Within rev-vdW-DF2//r2SCAN+rVV10, the reaction Hf* + F* + NH3(g) → Hf(NH2)* + HF(g) at a top Hf atom (originally bonded to 6 F; already out on the surface, 6.3 Å from its lattice site) on fluorinated monoclinic HfO2(-111), with 18.3 F per nm² (in a rebuilt form of the surface, 1.31 nm² cell) (remark: not checked against measurements; the surface has many rebuilt forms, and lower ones may exist; the surface is metastable, as it has a lower form) is found to have a reaction energy of ligand uptake of 0.85 eV.